DFT results

According to r²SCAN on HSE06 geometries, the Mn–B complex (Mn_Ga–B_Ga) in wurtzite GaN (charge 0, spin 2, about C1 symmetry, nucleus: Mn with 4 N at 1.98 to 2.00 Å, part of the defect and with the most spin) has a site spin magnetisation (Voronoi-cell integration) of 3.754 electrons.

At the optB86b-vdW on r²SCAN geometries level, Fe hopping between interstitial positions in CoSi₂ (Fm-3m) shows a local magnetic moment on Fe in the transition state of 1.25 μB.

According to optB88-vdW//rev-vdW-DF2, the reaction SiH₃N(CH₃)₂* → N(CH₃)₂* + SiH₃* on Si-terminated TaSi₂(10-12) precovered with 7.9 CH₃O per nm² (supercell area of 1.53 nm²) (remark: the same calculation in rev-vdW-DF2 missed its lab check on clean surfaces' barriers; the layer has a lower arrangement that the search missed; the surface itself rearranges; counts from the reactant's rearranged layer; the top may be too high, as its layer is in a higher form than the reactant's; the search may have missed a lower arrangement of the layer; may include a further rebuilding of the surface; only an estimate, as no saddle converged; it binds differently on the clean surface) has a transition-state destabilisation relative to the clean surface, both energies referenced to the gas (positive = less stable) of 2.30 eV.

According to HSE, an O vacancy with 2 H atoms added near the interface between orthorhombic Hf₀.₅Zr₀.₅O₂(100) and amorphous Al₂O₃ (0.0 Å from interface 1 on the amorphous Al₂O₃ side) (remark: one site in one model; a metastable level; the glass itself may hold the carrier; this method missed its lab check) has a CTL (+2/+1) relative to the o-Hf₀.₅Zr₀.₅O₂ VBM of 4.88 eV, a CTL (0/-1) relative to the o-Hf₀.₅Zr₀.₅O₂ VBM of 5.27 eV and a CTL (-1/-2) relative to the o-Hf₀.₅Zr₀.₅O₂ VBM of 5.21 eV.